{"formula": "low-density a-InGaZnO₄ (ρ = 5.53 g/cm³)", "case": "O atom (bonded to 1 In and 2 Ga; 3.50 Å from the defect) at an O vacancy holding one H (charge +1; as H on metal; the missing O was bonded to 2 In and 1 Ga; nearest metals In at 2.1 Å, In at 2.2 Å, Ga at 2.9 Å, Zn at 3.8 Å and Zn at 4.1 Å)", "xc": "r2SCAN meta-GGA", "remark": "such values missed their lab check; a learned potential made the glass", "C_Q (e²qQ/h) of ¹⁷O [MHz]": 4.27, "electric field gradient asymmetry parameter": 0.66}